First-principles data

formula & symmetry & system & method & result \\
\hline
L12 ScPd3 & - & - & DFT (PBE) & average DOS within approximately ±0.2 eV of the Fermi level 0.640 states/eV per atom; avg. Fermi velocity vF 3.740 10⁵ m/s; GH 61.54 GPa; VRH-averaged elastic modulus E 161.7 GPa; C11 197.4 GPa; C12 118.7 GPa \\
Ga2Al2N3P & P3m1, no. 156 & - & DFT (PBE) & average DOS within approximately ±0.2 eV of the Fermi level 0.057 states/eV per atom \\
PdNiAgIn2 & P3m1, no. 156 & - & DFT (PBEsol) & average DOS within approximately ±0.2 eV of the Fermi level 0.517 states/eV per atom \\
Mn2AlSb & P21 & +1.6% biaxial strain in the (100) plane & DFT (PBE) & average DOS within approximately ±0.2 eV of the Fermi level 0.555 states/eV per atom; spin polarization near the Fermi level -32.66 %; largest local spin magnetic moment μ_spin 2.416 μ_B; strain energy 4.722 meV atom⁻¹; average in-plane stress (tensile positive) 2.886 GPa \\
ReSSe & P-6m2, no. 187 & - & DFT (PBE) & average DOS within approximately ±0.2 eV of the Fermi level 0.869 states/eV per atom \\
zirconium(III) nitride & P63/mmc, no. 194 & - & DFT (PBEsol) & average DOS within approximately ±0.2 eV of the Fermi level 0.344 states/eV per atom; avg. Fermi velocity vF 5.690 10⁵ m/s \\
W4BO & I-4m2, no. 119 & - & DFT (PBE) & average DOS within approximately ±0.2 eV of the Fermi level 0.434 states/eV per atom \\
Re3B & Cmcm, no. 63 & pressure: 10 GPa & LAK & average DOS within approximately ±0.2 eV of the Fermi level 0.505 states/eV per atom \\
ZrTiNi2Si4 & Pm & +4.5% biaxial strain in the (010) plane & DFT (LDA) & average DOS within approximately ±0.2 eV of the Fermi level 0.367 states/eV per atom; strain energy 37.27 meV atom⁻¹; average in-plane stress (tensile positive) 9.206 GPa \\
PdAg2Sn & Fm-3m & on the lattice of PdNi2Sn & RPBE & average DOS within approximately ±0.2 eV of the Fermi level 0.283 states/eV per atom; avg. Fermi velocity vF 11.44 10⁵ m/s \\
tetratantalum hafnium pentacarbide & Immm, no. 71 & [001] axis strained uniaxially by -1% & LAK & average DOS within approximately ±0.2 eV of the Fermi level 0.241 states/eV per atom \\
Pt4GeSi3 & Pm, no. 6 & - & DFT (PBE) & average DOS within approximately ±0.2 eV of the Fermi level 0.236 states/eV per atom \\
TiNbSi4 & Amm2, no. 38 & [001] axis strained uniaxially by +3% & DFT (PBE) & average DOS within approximately ±0.2 eV of the Fermi level 0.447 states/eV per atom \\
LuCuSn & P63mc, no. 186 & under biaxial strain of +1.6% in the (10-10) plane, other dimensions fixed & vdW-DF-C09 & average DOS within approximately ±0.2 eV of the Fermi level 0.155 states/eV per atom; strain energy 6.482 meV atom⁻¹; average in-plane stress (tensile positive) 3.163 GPa \\
IrCuAl2 & P4/mmm, no. 123 & -1% equibiaxial strain in (100) & DFT (PBE) & average DOS within approximately ±0.2 eV of the Fermi level 0.290 states/eV per atom; strain energy 1.905 meV atom⁻¹; average in-plane stress (tensile positive) -2.234 GPa \\
W2MoN3 & P-6m2 & - & DFT (r2SCAN) & average DOS within approximately ±0.2 eV of the Fermi level 0.535 states/eV per atom \\